DFT results

amorphous Si3N4 with 4.3 NH2 and 4.3 NH per nm², reaction N-H* + Ru(EtCp)2 → N-Ru(EtCp)* + EtCpH (Ru(EtCp)2 = bis(ethylcyclopentadienyl)ruthenium) at a full inhibitor layer of hexafluoroacetylacetone (enol) (bound by Hhfac + NH2* → C5HO2F6* + NH3; 1.7 per nm²), less one molecule per cell,, 1.16 nm² cell, gas at 10 Pa
functional: transition-state theory on optB88-vdW//r2SCAN+rVV10
remark: not checked against measurements; its edge-sharing tetrahedra may be unusually reactive; one patch of a glass that a learned potential made; the slab has a lower form; with estimated vibrations
Arrhenius activation energy of the reaction from the adsorbed state at 250 °C: 2.38 eV
common logarithm of the forward reaction rate coefficient (per second, from the adsorbed state) at 250 °C: -10.0
log kb (base 10, backward reaction, s⁻¹) at 250 °C: 5.6
−kB d ln k_des/d(1/T) of the gaseous product at 250 °C: 1.35 eV
base-10 logarithm of the product desorption rate constant in s⁻¹ at 250 °C: 5.4
base-10 logarithm of the reactive sticking coefficient, 250 °C: -15.4

pristine W(110), reaction HfCl4 → HfCl3* + Cl* at a full inhibitor layer of benzenethiol (bound by PhSH → C6H5* + S* + ½ H2; 2.0 per nm²), less one molecule per cell,, 1.48 nm² cell, gas at 10 Pa
functional: transition-state theory on r2SCAN+rVV10
remark: not checked against measurements; with estimated vibrations
Arrhenius activation energy of the reaction from the adsorbed state at 250 °C: 0.22 eV
log10(ν / s⁻¹) of the reaction out of the adsorbed state at 250 °C: 13.1
common logarithm of the forward reaction rate coefficient (per second, from the adsorbed state) at 250 °C: 11.0
log kb (base 10, backward reaction, s⁻¹) at 250 °C: 7.1
log10 of the forward turnover frequency in s⁻¹ at 250 °C, neglecting the reverse reaction: 4.1

pristine Ru(0001), reaction Hf(NO3)4 → HfN4O12* (with its ring open) at a full inhibitor layer of acetic acid (bound by AcOH → C2H3O2* + ½ H2; 7.6 per nm²), less one molecule per cell,, 1.57 nm² cell, gas at 10 Pa
functional: transition-state theory on r2SCAN+rVV10
remark: not checked against measurements; from a constrained structure, not a true saddle; the adsorbed precursor is ionized, so this holds only at about one per cell; the top may be a constrained point on the way into the layer; with estimated vibrations
Arrhenius activation energy of the reaction from the adsorbed state at 250 °C: 0.32 eV
log10(ν / s⁻¹) of the reaction out of the adsorbed state at 250 °C: 12.3
common logarithm of the forward reaction rate coefficient (per second, from the adsorbed state) at 250 °C: 9.2

amorphous SiO2 with 4.1 OH per nm², reaction O-H* + CoCp2 → O-Co(C5H5)* + CpH (CoCp2 = bis(cyclopentadienyl)cobalt) at a full inhibitor layer of bis(dimethylamino)dimethylsilane (bound by SiMe2(NMe2)2 + H* → SiC4H12N* + C2H7N; 2.1 per nm²), 1.45 nm² cell, gas at 10 Pa
functional: transition-state theory on rev-vdW-DF2//r2SCAN+rVV10
remark: not checked against measurements; one patch of a glass that a learned potential made; the slab has a lower form; with estimated vibrations
Arrhenius activation energy of the reaction from the adsorbed state at 250 °C: 2.63 eV
common logarithm of the forward reaction rate coefficient (per second, from the adsorbed state) at 250 °C: -14.1
log kb (base 10, backward reaction, s⁻¹) at 250 °C: 0.4
base-10 logarithm of the reactive sticking coefficient, 250 °C: -24.7